Calculated properties

- W2O3I4 (space group P-1), Te substituting for I (site 3 of 3), 1 in 16: r²SCAN+rVV10 lattice constant a 7.485 Å, b-axis length 8.383 Å, c-axis lattice parameter 9.302 Å, average distance from the dopant site to its nearest neighbor 2.545 Å, lattice volume change on a per-atom basis -0.360 %
- ordered Hg0.5Zn0.5Te (space group P1, No. 1), Al-for-Zn substitution (Al_Zn) (site 1 of 3), 1/6 substitution: r²SCAN lattice constant a 4.491 Å, b-axis length 7.339 Å, c-axis lattice parameter 12.00 Å, average distance from the dopant site to its 4 nearest neighbors 2.668 Å, lattice volume change on a per-atom basis 1.637 %
- HfTiS4 (space group P-1): HSE06+D3 lattice constant a 3.508 Å, b-axis length 6.073 Å, c-axis lattice parameter 6.874 Å, crystal density 4.667 g/cm3, average nearest-neighbor distance 2.442 Å, mean interatomic distance between hafnium and its 6 nearest neighbouring atoms 2.512 Å
- Zr3VN4 (space group R-3m, No. 166), Co-for-vanadium substitution (Co_V), 1/4 substitution: PBEsol lattice constant a 3.177 Å, c-axis lattice parameter 30.22 Å, average distance from the dopant site to its 6 nearest neighbors 2.182 Å, lattice volume change on a per-atom basis 0.538 %
- L12 CrPt3 (space group Pm-3m, No. 221), Al-for-Pt substitution (Al_Pt), 1/24 substitution: PBEsol lattice constant a 3.861 Å, average distance from the dopant site to its 12 nearest neighbors 2.707 Å, lattice volume change on a per-atom basis -0.074 %
- In4AlN2As3 (space group R3m, No. 160): r²SCAN lattice constant a 3.925 Å, c-axis lattice parameter 48.80 Å, crystal density 5.656 g/cm3, average nearest-neighbor distance 2.281 Å, separation of the closest pair of atoms 1.866 Å
- YSc2Rh3 (space group P4/mmm, No. 123), Ir-for-Rh substitution (Ir_Rh) (13-fold site), 1/12 substitution: r²SCAN lattice constant a 3.251 Å, c-axis lattice parameter 10.01 Å, average distance from the dopant site to its 13 nearest neighbors 3.003 Å, lattice volume change on a per-atom basis 0.026 %
- Co2NiCuAl4 (space group Amm2, No. 38), Ga-for-Al substitution (Ga_Al) (site 1 of 2), 1/16 substitution: r²SCAN lattice constant a 4.082 Å, b-axis length 5.624 Å, c-axis lattice parameter 8.213 Å, average distance from the dopant site to its 14 nearest neighbors 2.654 Å, lattice volume change on a per-atom basis 0.096 %
- B2 PdIn, Mg-for-In substitution (Mg_In), 1/16 substitution: r²SCAN lattice constant a 3.265 Å, average distance from the dopant site to its 8 nearest neighbors 2.832 Å, lattice volume change on a per-atom basis -0.690 %
- NiAs-type IrSn, Mn-for-Ir substitution (Mn_Ir), doped with 8.33% manganese: r²SCAN lattice constant a 4.026 Å, c-axis lattice parameter 5.592 Å, average distance from the dopant site to its 8 nearest neighbors 2.788 Å, lattice volume change on a per-atom basis 1.095 %
- NiAs-type AlP, Li-for-Al substitution (Li_Al), 1/18 substitution: r²SCAN lattice constant a 3.596 Å, c-axis lattice parameter 5.691 Å, average distance from the dopant site to its 6 nearest neighbors 2.582 Å, lattice volume change on a per-atom basis 0.037 %
- TaVAl6 (space group P4/mmm, No. 123), Ge-for-Al substitution (Ge_Al) (next to 8 Al and 4 V), doped with 16.7% germanium: r²SCAN lattice constant a 3.788 Å, c-axis lattice parameter 8.396 Å, average distance from the dopant site to its 12 nearest neighbors 2.763 Å, lattice volume change on a per-atom basis 0.115 %
- SrCuZnGe2 (space group P4/nmm): r²SCAN lattice constant a 4.320 Å, c-axis lattice parameter 10.39 Å, crystal density 6.194 g/cm3, average nearest-neighbor distance 2.676 Å, separation of the closest pair of atoms 2.479 Å
- ordered In0.25Ga0.5Al0.25P (space group Pm, No. 6), Pb-for-In substitution (Pb_In), 1/4 substitution: r²SCAN lattice constant a 6.870 Å, b-axis length 3.947 Å, c-axis lattice parameter 6.857 Å, average distance from the dopant site to its 4 nearest neighbors 2.634 Å, lattice volume change on a per-atom basis 1.383 %
- Ta3TiVC5 (space group R3m, No. 160), Zr-for-Ta substitution (Zr_Ta) (site 3 of 3), 1/12 substitution: r²SCAN lattice constant a 3.118 Å, c-axis lattice parameter 37.80 Å, average distance from the dopant site to its 6 nearest neighbors 2.270 Å, lattice volume change on a per-atom basis 0.860 %
- Co2FeSi (space group Fm-3m), Bi substituting for Fe, 12.5% Bi: PBEsol lattice constant a 5.638 Å, average distance from the dopant site to its 8 nearest neighbors 2.545 Å, lattice volume change on a per-atom basis 3.949 %
- ordered In0.75Al0.25P0.5Sb0.5 (space group Fmm2, No. 42): r²SCAN lattice constant a 8.614 Å, b-axis length 8.687 Å, c-axis lattice parameter 12.26 Å
- monoclinic AlNbO4 (space group C2/m), Ga substituting for Al, 16.7% Ga: HSE06 lattice constant a 12.17 Å, b-axis length 3.767 Å, c-axis lattice parameter 6.481 Å, average distance from the dopant site to its 6 nearest neighbors 1.971 Å, lattice volume change on a per-atom basis 1.024 %
- TiNb5C2N4 (space group P1, No. 1), B-for-C substitution (B_C) (next to 6 Nb), 1/8 substitution: r²SCAN lattice constant a 3.119 Å, b-axis length 6.253 Å, c-axis lattice parameter 7.006 Å, average distance from the dopant site to its 6 nearest neighbors 2.197 Å, lattice volume change on a per-atom basis 0.376 %
- Ir2CoNi (space group I4/mmm, No. 139), Zn-for-Co substitution (Zn_Co), doped with 20% zinc: PBEsol lattice constant a 3.725 Å, c-axis lattice parameter 7.130 Å, average distance from the dopant site to its 12 nearest neighbors 2.626 Å, lattice volume change on a per-atom basis 1.142 %
- La2RuPt3As4 (space group P-4m2, No. 115): r²SCAN lattice constant a 4.360 Å, c-axis lattice parameter 10.18 Å
- UIrSi3 (space group I4mm), Pd substituting for Ir, 1 in 5: PBEsol lattice constant a 4.127 Å, c-axis lattice parameter 9.674 Å, average distance from the dopant site to its 5 nearest neighbors 2.348 Å, lattice volume change on a per-atom basis 0.113 %
- Ba2GeTe5 (space group Cm, No. 8): PBEsol lattice constant a 8.756 Å, b-axis length 11.21 Å, c-axis lattice parameter 7.279 Å
- Ba5Nb4O15 (space group P-3m1, No. 164): r²SCAN lattice constant a 5.811 Å, c-axis lattice parameter 11.82 Å; vs measured: a = 5.788, c = 11.778 Å (5H)
- CaLa2SnN (space group P2/m, No. 10), P-for-N substitution (P_N), 1/6 substitution: r²SCAN lattice constant a 5.001 Å, b-axis length 5.182 Å, c-axis lattice parameter 5.179 Å, average distance from the dopant site to its 6 nearest neighbors 2.739 Å, lattice volume change on a per-atom basis 4.519 %
- NaBaHfNbO6 (space group F-43m, No. 216), W-for-Nb substitution (W_Nb), 1/4 substitution: r²SCAN lattice constant a 8.116 Å, average distance from the dopant site to its 6 nearest neighbors 1.951 Å, lattice volume change on a per-atom basis -0.477 %
- cubic double perovskite Sr2AlNbO6, Fe-for-Al substitution (Fe_Al), 1/4 substitution: r²SCAN lattice constant a 7.831 Å, average distance from the dopant site to its 6 nearest neighbors 1.969 Å, lattice volume change on a per-atom basis 1.673 %
- cubic LiBC4N4 (space group P-43m, No. 215), zinc dopant on a boron site, 1 in 4: r²SCAN lattice constant a 5.597 Å, average distance from the dopant site to its 4 nearest neighbors 1.961 Å, lattice volume change on a per-atom basis 5.983 %
- LaTlI, Sr-for-La substitution (Sr_La) in a sheet, 1/8 substitution: r²SCAN lattice constant a 4.756 Å, thickness between the outermost atoms 8.306 Å, change in the in-plane area per atom 0.773 %
- Ti3MoCo2 (space group P4/mmm): r²SCAN lattice constant a 3.042 Å, c-axis lattice parameter 8.975 Å, crystal density 7.147 g/cm3, average nearest-neighbor distance 2.605 Å, mean interatomic distance between molybdenum and its 8 nearest neighbouring atoms 2.656 Å
- ordered In0.625Al0.375P0.875As0.125 (space group R3m, No. 160), Si-for-P substitution (Si_P) (site 6 of 7), 1/28 substitution: r²SCAN lattice constant a 4.072 Å, c-axis lattice parameter 80.45 Å, average distance from the dopant site to its 4 nearest neighbors 2.537 Å, lattice volume change on a per-atom basis 0.183 %
- AgCuCdSiSe4 (space group I-4, No. 82), Zn-for-Cd substitution (Zn_Cd), 1/4 substitution: r²SCAN lattice constant a 5.772 Å, c-axis lattice parameter 11.35 Å, average distance from the dopant site to its 4 nearest neighbors 2.544 Å, lattice volume change on a per-atom basis -1.335 %